formula; case; method; remark; result
amorphous mixed oxide of indium, gallium and zinc in the atomic proportions 1:3:6; "Ga atom (neighbours O at 1.80, 1.83, 1.88 and 1.90 Å; nearest metal Zn at 3.11 Å; 4.53 Å from the defect) at an O vacancy (charge +1; the missing O was bonded to 1 Ga and 3 Zn; nearest metals Zn at 1.7 Å, Zn at 2.0 Å, Zn at 2.6 Å, Ga at 2.7 Å and Ga at 3.4 Å)"; HSE06 on r2SCAN geometries; "not checked against measurements; a learned potential made the glass; this method's Ga and In couplings were 30 to 70% too small in two measured radicals; the isotropic part lacks core polarization; this form is never the stable one in HSE06"; "⁶⁹Ga Fermi-contact hyperfine constant 33.6 MHz; ⁶⁹Ga hyperfine tensor eigenvalue closest to zero 31.5 MHz; ⁶⁹Ga hyperfine principal value (intermediate in magnitude) 31.6 MHz; ⁶⁹Ga hyperfine tensor eigenvalue of greatest magnitude 37.7 MHz"
oxygen vacancy (V_O) close to the interface between amorphous HfO2 and amorphous InGa3Zn2O8; 1.4 Å into the amorphous InGa3Zn2O8 from interface 1, at a site bonded to 2 Ga + 1 Hf; HSE06; "one site in one model; shallow levels aren't counted; includes a wider rearrangement of the stack; a lower structure may be missing"; lowest-formation-energy charge state across the whole amorphous InGa3Zn2O8 band gap 2 e
lone Pt ad-atom on Co(0001); -; transition-state theory on RPBE; the same calculation in r2SCAN+rVV10 missed its lab check on barriers; "adatom hop rate per path along the easy diffusion direction at 25 °C 5e+09 s⁻¹; adatom hop rate per path along the easy diffusion direction at 100 °C 1.6e+10 s⁻¹; adatom hop rate per path along the easy diffusion direction at 250 °C 6e+10 s⁻¹"
CH4* → CH3* + H* on the N-terminated ε-TaN(10-11) surface; -; r2SCAN+rVV10//rev-vdW-DF2; not checked against measurements; energy change of the surface reaction, each species adsorbed on its own -0.89 eV
reaction NH3* + O* → NH2* + OH* on Ru(0001) precovered with 7.9 O per nm²; 1.02 nm² cell; r2SCAN+rVV10//rev-vdW-DF2; "the same calculation in rev-vdW-DF2 missed its lab check on clean surfaces' barriers; a lower minimum lies just before the saddle; no saddle was found on the path"; ΔE_max of the proposed path vs. separately adsorbed reactants 1.22 eV
amorphous InGaZnO4 bearing 6.9 OH groups per square nanometer; "O atom (in CO; bonded to C, and to Zn of the surface) of reacted CO (turned into CHO2 (with OH from the slab, on In and Zn)), coverage 0.86 per nm²"; HSE06 ΔSCF on r2SCAN+rVV10 geometries; "not checked against measurements; one small patch, and a learned potential made the glass; the surface is metastable, as it has a lower form; other products may be lower"; chemical shift ΔE_b of the oxygen 1s binding energy relative to oxygen bonded to carbon in CO vapour -5.39 eV
amorphous mixed oxide of indium, gallium and zinc in the atomic proportions 1:4:1; "O atom (bonded to 1 In and 2 Ga; 3.43 Å from the defect) at an O vacancy holding two H (charge +2; as one H on metal and a hydroxyl; the missing O was bonded to 3 Ga; nearest metals Ga at 1.8 Å, Ga at 2.4 Å, Ga at 2.8 Å, Ga at 2.9 Å and Ga at 3.1 Å)"; LAK on r2SCAN geometries; "such values missed their lab check; a learned potential made the glass; the sign means little, as η is near 1"; ¹⁷O NMR quadrupolar coupling parameter C_Q 4.13 MHz
an isolated pair of neutral Ti and Au atoms; lowest electronic state found, relative to the separate atoms; scalar-relativistic r2SCAN; not checked against measurements; "potential energy of interaction with the atoms 0.7 Å apart 718.0 eV; potential energy of interaction with the atoms 0.8 Å apart 417.5 eV; potential energy of interaction with the atoms 0.9 Å apart 251.2 eV"
amorphous SiO2 surface bearing 4.1 OH groups per nm²; "reaction O-H* + HfCpCl3 → O-HfCl3* + CpH (HfCpCl3 = trichloro(cyclopentadienyl)hafnium) at a full inhibitor layer of bis(dimethylamino)dimethylsilane (bound by SiMe2(NMe2)2 + H* → SiC4H12N* + C2H7N; 2.1 per nm²), 1.45 nm² cell"; rev-vdW-DF2//r2SCAN+rVV10; "not checked against measurements; one patch of a glass that a learned potential made; the separated products may be too high; the slab has a lower form"; reaction energy between isolated reactants and isolated products 0.60 eV
bare Rh(111) slab; F atom (bonded to C) of intact adsorbed CF, coverage 1.01 per nm²; r2SCAN ΔSCF on r2SCAN+rVV10 geometries; not checked against measurements; "ΔBE(F 1s) vs. F bonded to H in HF(g) (adsorbate-free surface work function Φ added) -3.41 eV; initial-state contribution to the F 1s core-level shift relative to F bonded to H in gas-phase HF, with the work function of the adsorbate-free surface added 1.75 eV; final-state relaxation contribution to the F 1s chemical shift from fluorine bonded to hydrogen in the free HF molecule, vacuum-referenced by adding the adsorbate-free surface's work function -5.16 eV"
amorphous mixed oxide of indium, gallium and zinc in the atomic proportions 2:2:1; "Ga atom (bonded to 4 O; 2.72 Å from the defect) at interstitial H (charge +1; as a hydroxyl; nearest metals Zn at 2.5 Å, Zn at 2.6 Å, Ga at 2.7 Å, In at 2.7 Å and In at 2.9 Å)"; HSE06 on r2SCAN geometries; "such values missed their lab check; a learned potential made the glass"; ⁷¹Ga quadrupolar coupling constant C_Q 25.7 MHz
corundum (aluminum oxide); C interstitial defect; HSE06; "a lower state may be missing; this method missed its lab check"; "maximum stable charge state 4 e; lowest stable charge state -2 e"
gallium arsenide (GaAs); arsenic–gallium divacancy (Vac_{As}–Vac_{Ga}), charge +1, spin 1/2, about Cs symmetry, nucleus: Ga with 4 As at 2.45 to 2.47 Å, 2.45 Å from the atom with the most spin; PBEsol on HSE06 geometries; sensitive to the k-mesh; spin density integrated over the atom's Voronoi cell 0.011 electrons
free-standing (100) slab of antipolar orthorhombic (Pbca) HfO2 with 6 cation layers; indexed on a 10.0 × 5.2 × 5.0 Å cell, with 1 × (O replaced by NH) on each face per 26 Å² cell; HSE06 on r2SCAN+rVV10 geometries; "not checked against measurements; sensitive to the arrangement of H; the k-mesh can miss a band edge"; "ionization energy averaged over both surfaces 6.32 eV; electron affinity averaged over both surfaces 2.09 eV; calculated band gap E_g (counting any surface states) 4.2 eV"
aqueous complexation equilibrium Cu(H2O)4⁺ + C7H6N2 = Cu(C7H6N2)(H2O)2⁺ + 2 H2O; ligand, in any protonation state: benzimidazole; r2SCAN-D4/SMD//B3LYP-D4 with 12 explicit outer waters; "the same calculation in ωB97M-V/SMD missed its lab check; the method's mean absolute error on like measurements is 1.9 log units"; log10 K_assoc at T = 25 °C 6.4
amorphous-phase Ga2O3; "Ga atom (bonded to 4 O; 2.68 Å from the defect) at interstitial H (charge +1; as a hydroxyl; nearest metals Ga at 2.4 Å, Ga at 2.4 Å, Ga at 2.7 Å, Ga at 2.7 Å and Ga at 2.7 Å)"; r2SCAN; "such values missed their lab check; a learned potential made the glass"; "⁷¹Ga quadrupolar coupling constant C_Q -11.8 MHz; quadrupole asymmetry parameter η 0.62"